Calculated properties

We ran PET-MAD-S 1.6 (machine-learned potential) on KNaSrSn in #216 and found that its isotropic shear modulus μ (Hill approximation) is 9.22 GPa, its isotropic Young's modulus in the Voigt–Reuss–Hill (VRH) scheme is 23.87 GPa, its c11 is 29.25 GPa, its c12 is 14.44 GPa, its c44 is 10.68 GPa and its polycrystalline Poisson's ratio ν (Hill average) is 0.295.

We ran r2SCAN on Sc₂PbTiO₆ in #146 (under biaxial strain of +2.4% in the (0001) plane) and found that its unit cell dimension a is 5.567 angstrom, its lattice constant c is 14.29 angstrom, its calculated density is 5.727 g/cm³, its mean nearest-neighbor separation is 2.060 angstrom, its shortest Ti–X distance (X in the first shell) is 1.956 angstrom and its longest Ti–neighbour distance in the first coordination sphere is 2.068 angstrom.

When BiAs₃S₂Te₄ in #160 is calculated with HSE06+D3(BJ), the formation energy is -0.08 eV/atom.

When RuWP₂ in #194 is calculated with PET-OMat-S (machine-learned potential), the bulk elastic modulus is 212 GPa.

We ran PBEsol on CaInFeF6 in P312 and found that its directionally averaged hole effective mass (harmonic mean) is 1.376 m_0, its isotropic shear modulus μ (Hill approximation) is 10.14 GPa, its isotropic Young's modulus in the Voigt–Reuss–Hill (VRH) scheme is 27.20 GPa, its c11 is 64.84 GPa, its c12 is 43.64 GPa and its c13 is 18.13 GPa.

We ran r2SCAN on BaNbP2O8 in C2/m (+2.25% uniaxial strain along [100], other dimensions held) (remark: doubtful: a missing or small moment may come from starting with too little spin, or none) and found that its mean density of states in a window of roughly ±0.4 eV centred on EF is 0.427 states/eV per atom.

We ran LAK on MoZnAl₂ in #119 and found that its mean density of states in a window of roughly ±0.2 eV centred on EF is 0.112 states/eV per atom.

When CsNdO₂ in #166 (at p = 2 GPa) is calculated with r2SCAN, the min. optical phonon freq. at Γ (imag. as negative) is 49.75 cm^-1.

When HfV₄W in #216 is calculated with HSE06, the mean density of states in a window of roughly ±0.2 eV centred on EF is 1.200 states/eV per atom, the c11 is 142.5 GPa, the c12 is 243.6 GPa and the c44 is 28.79 GPa.

We ran WC on LiPtIn2 in Fm-3m and found that its V/N is 17.4 Å³ per atom.

When BaSiP2O8 in C2/m (at 1.5 GPa) is calculated with G0W0+BSE, the refractive index at 589 nm including excitonic effects is 1.684.

When IrNi2ZnB in P4/mmm is calculated with PBEsol, the mean density of states in a window of roughly ±0.2 eV centred on EF is 0.253 states/eV per atom, the isotropic shear modulus μ (Hill approximation) is 90.23 GPa, the isotropic Young's modulus in the Voigt–Reuss–Hill (VRH) scheme is 237.4 GPa, the c11 is 394.9 GPa, the c12 is 108.2 GPa and the c13 is 103.4 GPa.

We ran r2SCAN on PdGa2 in Fm-3m and found that its V/N is 17.3 Å³ per atom.

When MgZrZnSn in #47 is calculated with r2SCAN, the unit cell dimension a is 4.182 angstrom, the lattice constant b is 4.280 angstrom, the lattice constant c is 4.372 angstrom, the calculated density is 6.358 g/cm³ and the mean nearest-neighbor separation is 2.992 angstrom.

We ran sX-LDA on Pb2MgSnTe4 in R3m (+2% biaxial strain in the (11-20) plane) and found that its calculated band gap is 0.59 eV.

When Cd2SePo in I-42d is calculated with PET-MAD-S 1.6 (machine-learned potential), the isotropic shear modulus μ (Hill approximation) is 12.39 GPa, the isotropic Young's modulus in the Voigt–Reuss–Hill (VRH) scheme is 33.75 GPa, the c11 is 50.95 GPa, the c12 is 35.48 GPa, the c13 is 35.90 GPa and the c33 is 49.88 GPa.

We ran HSE06 on CoNi2Al in R-3m and found that its V/N is 11.9 Å³ per atom.

We ran r²SCAN+rVV10 on RbFeO6Cl in P312 and found that its V/N is 13.3 Å³ per atom.

When Li₂TlRhO₄ in #10 is calculated with SevenNet-0 (machine-learned potential) (remark: without LO-TO splitting), the ω_max(Γ) is 431 cm^-1.

When In2ZnSnN4 in Pm is calculated with MACE-MPA-0+D3(BJ) (machine-learned potential), the formation energy is -0.03 eV/atom.

We ran evGW0@r²SCAN on Ga₄CO₄ in #82 and found that its calculated band gap is 4.07 eV.

We ran WC on LiMgZrAu in #216 and found that its calculated lowest direct bandgap is 0.211 eV.

When Cd₄Hg₂S₄TeSe in #1 (under biaxial strain of +4.5% in the (001) plane) is calculated with PBEsol0, the calculated lowest direct bandgap is 1.399 eV.

When Sb4O2S2TeSe in Cm (-1% uniaxial strain along [010]) is calculated with DD-RSH-CAM, the calculated band gap is 1.18 eV.